Computed values

r2SCAN+U run on double perovskite Sr2NiUO6, (010)-oriented surface, terminated by half a plane of O over half a plane of O and Sr finished: surface energy = 1.0 J/m2
r2SCAN run on monoclinic Ag4 F2 O1 (No. 12), (310)-oriented surface, terminated by Ag over F, Ag and O finished: surface energy = 0.4 J/m2
r2SCAN run on GaAl3O6 (P-1), (101) surface, ending in GaAl over 2 O finished: surface energy = 1.4 J/m2
r2SCAN run on trigonal Ba2 H6 Mg1 (No. 164), (01-11)-oriented surface, terminated by 2 H over H finished: surface energy = 0.5 J/m2
r2SCAN+U run on Sr2MnMoO6 (I4/m), (001) surface, ending in half a plane of Sr over O finished: surface energy = 1.1 J/m2
r2SCAN run on CaLaZn3 (Cmcm), (110) surface, ending in La over Ca finished: surface energy = 0.8 J/m2
r2SCAN run on monoclinic Bi1 Mg1 O5 V1 (No. 14), (010)-oriented surface, terminated by O over O finished: surface energy = 0.7 J/m2
r2SCAN run on monoclinic Ge1 Ni2 Si1 (No. 11), (10-1)-oriented surface, terminated by Ge over Si finished: surface energy = 1.7 J/m2
r2SCAN run on orthorhombic Ir1 Sr1 (No. 63), (001)-oriented surface, terminated by Ir1 Sr1 over Ir1 Sr1 finished: surface energy = 1.4 J/m2
r2SCAN run on rhombohedral Mg3 O1 Sc6 (No. 166), (0001)-oriented surface, terminated by half a plane of O over 3 Sc finished: surface energy = 1.1 J/m2
r2SCAN run on Na2In (C2221), (110) surface, ending in Na over Na and Na finished: surface energy = 0.3 J/m2
r2SCAN run on monoclinic Cr2 S4 V1 (No. 12), (20-1)-oriented surface, terminated by S over Cr finished: surface energy = 0.5 J/m2